First-principles data

hexagonal germanium dioxide, substitutional nitrogen impurity at the oxygen site, charge +1, spin 1, about C1 symmetry, nucleus: O with 2 Ge at 1.72 to 1.76 Å, 2.85 Å from the atom with the most spin
functional: DD-PBE0 on HSE06 geometries
remark: a lower, rearranged state exists
isotropic ¹⁷O hyperfine coupling a: -1.91 MHz
axial ¹⁷O hyperfine coupling b (A∥ = a + 2b): -1.59 MHz
quadrupole coupling eQVzz/h of ¹⁷O: -7.64 MHz
net spin on the atom (in its Voronoi cell): 0.014 electrons

removal of one hydrogen atom from an isolated SnH(CF3) molecule to leave Sn(CF3)
functional: CCSD(T)//ωB97X-D3(BJ)
remark: not checked against measurements
bond dissociation energy at 0 K: 2.59 eV